Calculated properties

## FeSi-type GaPd
r²SCAN results
bulk elastic modulus: 148 GPa